{"compound": "hydroxylated m-HfO2(-111) termination (per nm²: 2.3 terminal OH, 2.3 μ-OH, 2.3 H2O)", "system": "N atom (in C9H17N2Zr; bonded to 2 C and Zr; N-C 1.45 Å, N-Zr 2.10 Å) of the adsorbed product of the step O-H* + ZrCp(NMe2)3 → O-Zr(C5H5)(NMe2)2* + HNMe2, coverage 0.76 per nm²", "method": "HSE06 ΔSCF on r²SCAN+rVV10 geometries", "remark": "not checked against measurements; the product may have lower forms", "shift in N 1s binding energy from N bonded to 2 C and Zr in gas-phase ZrCp(NMe2)3 (mean over 3 atoms) [eV]": -0.81}
{"compound": "α-cristobalite SiO2(101) with 2.4 OSiMe3 and 2.4 OH per nm²", "system": "N atom (in a molecule with no bond to the surface; bonded to C and Mo; one of 2 alike) of intact adsorbed Mo(NtBu)2(NMe2)2, coverage 0.61 per nm²", "method": "r²SCAN ΔSCF on r²SCAN+rVV10 geometries", "remark": "not checked against measurements; one of several forms of this termination", "core-level N 1s binding-energy shift (relative to N bonded to C and Mo in gaseous Mo(NtBu)2(NMe2)2) [eV]": -0.76, "initial-state part of the N 1s shift (relative to N bonded to C and Mo in gaseous Mo(NtBu)2(NMe2)2) [eV]": -0.16, "final-state (screening) part of the N 1s shift (relative to N bonded to C and Mo in gaseous Mo(NtBu)2(NMe2)2) [eV]": -0.60}